AM05 predicts that LaGa$_2$ (space group P6/mmm) has a minimum optical phonon frequency ω$_{min}$ at the Γ point (imaginary modes negative) of 66.55 1/cm.
MACE-MPA-0 (machine-learned potential) predicts that Y$_6$PdIn$_2$ (space group P$\bar{6}$2m) has a minimum optical phonon frequency ω$_{min}$ at the Γ point (imaginary modes negative) of 44.99 1/cm.
HSE06 gives ScIrCoB2 (space group I-4m2) a minimum optical phonon frequency ω$_{min}$ at the Γ point (imaginary modes negative) of 193.4 1/cm.
LDA gives RbZn4As3 (space group P4/mmm) (remark: doubtful: differences from other cells or methods may come from unequal k-meshes, smearings or other settings) a minimum optical phonon frequency ω$_{min}$ at the Γ point (imaginary modes negative) of -25.40 1/cm.
SevenNet-0 (machine-learned potential) predicts that Co$_5$Ni (space group Cmmm) has a minimum optical phonon frequency ω$_{min}$ at the Γ point (imaginary modes negative) of 134.3 1/cm.
Stillinger-Weber (force field) gives Cd3Zn2S3Te2 (space group I-4m2) a minimum optical phonon frequency ω$_{min}$ at the Γ point (imaginary modes negative) of 54.27 1/cm.
PET-MAD-S 1.6 (machine-learned potential) gives Mg$_2$SnS$_2$Te (space group P3m1) a minimum optical phonon frequency ω$_{min}$ at the Γ point (imaginary modes negative) of 70.15 1/cm.
PET-OMat-S (machine-learned potential) gives YSc$_2$GaN$_4$ (space group Pmmm) a minimum optical phonon frequency ω$_{min}$ at the Γ point (imaginary modes negative) of -136.3 1/cm.
HSE06+D3 gives C$_2$H$_6$N$_4$Se$_2$ (space group P2$_1$/c) (at 1.5 GPa) a minimum optical phonon frequency ω$_{min}$ at the Γ point (imaginary modes negative) of 61.44 1/cm.
PET-MAD-S 1.6 (machine-learned potential) gives Cu3LaAs2 (space group P-3m1) a minimum optical phonon frequency ω$_{min}$ at the Γ point (imaginary modes negative) of 65.48 1/cm.
PBEsol gives Na$_2$PuCl$_6$ (space group C2/m) a minimum optical phonon frequency ω$_{min}$ at the Γ point (imaginary modes negative) of 49.21 1/cm.
PET-OMat-S (machine-learned potential) gives Cd5ZnSe5Te (space group P3) a minimum optical phonon frequency ω$_{min}$ at the Γ point (imaginary modes negative) of 34.49 1/cm.
PET-OMAD-S (machine-learned potential) gives HfTiNbSn (space group P4mm) a minimum optical phonon frequency ω$_{min}$ at the Γ point (imaginary modes negative) of 123.5 1/cm.
PBEsol gives MnAu$_5$Ag$_2$ (space group I4/mmm) a minimum optical phonon frequency ω$_{min}$ at the Γ point (imaginary modes negative) of 58.90 1/cm.
MACE-MPA-0 (machine-learned potential) gives Ti$_2$Ni$_{12}$Si$_7$ (space group P$\bar{3}$) a minimum optical phonon frequency ω$_{min}$ at the Γ point (imaginary modes negative) of -102.6 1/cm.
MACE-MPA-0 (machine-learned potential) gives FeRhAu (space group P4/nmm) a minimum optical phonon frequency ω$_{min}$ at the Γ point (imaginary modes negative) of 49.51 1/cm.
PBEsol predicts that Ca4TiSiO8 (space group Cmmm) has a minimum optical phonon frequency ω$_{min}$ at the Γ point (imaginary modes negative) of -45.02 1/cm, a mean clamped-ion dielectric constant of 4.510 and a mean long-wavelength refractive index of 2.124.
r2SCAN+D3(BJ) gives C38H22 (space group P21/c) a minimum optical phonon frequency ω$_{min}$ at the Γ point (imaginary modes negative) of 32.08 1/cm.
PET-OMat-S (machine-learned potential) gives GdCoPb$_5$ (space group P4/mmm) a minimum optical phonon frequency ω$_{min}$ at the Γ point (imaginary modes negative) of 36.63 1/cm.
PET-OMAD-S+D3(BJ) (machine-learned potential) gives Hf$_2$N$_2$BrI (space group Pmm2) a minimum optical phonon frequency ω$_{min}$ at the Γ point (imaginary modes negative) of 43.00 1/cm.
r2SCAN+D3(BJ) gives C14H8ClNO2 (space group P212121) a minimum optical phonon frequency ω$_{min}$ at the Γ point (imaginary modes negative) of 20.21 1/cm.
PET-OMat-S (machine-learned potential) predicts that La2Ni2SnSiC2 (space group P4mm) has a minimum optical phonon frequency ω$_{min}$ at the Γ point (imaginary modes negative) of 83.12 1/cm.
r2SCAN+D3(BJ) gives C$_2$H$_9$N$_4$Te$_4$P (space group Cc) (at 2.5 GPa) a minimum optical phonon frequency ω$_{min}$ at the Γ point (imaginary modes negative) of 16.53 1/cm.
SevenNet-0 (machine-learned potential) predicts that Pd$_8$Si$_2$Bi (space group C2/m) (remark: doubtful: it relaxed to a cell whose proportions differ from the given one's by over 8%) has a minimum optical phonon frequency ω$_{min}$ at the Γ point (imaginary modes negative) of 52.75 1/cm.